Simulation summary

crystal; space group; system; method; workfunction [eV]; measured
(001)-oriented NaSr2Ga7 surface; C222, no. 21; -; r2SCAN; 3.0; -
ThMn2Si2; I4/mmm; (001) surface; r2SCAN; 2.8; -
(211)-oriented TaVW surface; Imma, no. 74; -; r2SCAN; 4.2; -
Li2PrGe2; I4/mmm; (110) surface; r2SCAN; 3.6; -
(310)-oriented tetragonal Fe2B surface; -; -; RPBE; 4.3; Fe2B (I4/mcm): work function 3.3 eV
(211)-oriented ordered Hf0.5Zr0.5Tc surface; Fm-3m, no. 225; -; r2SCAN; 3.8; -
(10-12)-oriented MAX-phase V2GaN surface; -; -; r2SCAN+rVV10; 3.9; -
Y6As5Se; C2/m; (131) surface; r2SCAN; 3.4; -
(010)-oriented MgAu2In2 surface; Pmmn, no. 59; -; r2SCAN; 4.4; -
LiPd2Be; Fm-3m; (331) surface; r2SCAN; 3.7; -
(110)-oriented TiNbTc2 surface; Fm-3m, no. 225; -; r2SCAN; 4.5; -
Zr5S2; C2/c; (310) surface; r2SCAN+rVV10; 3.5; -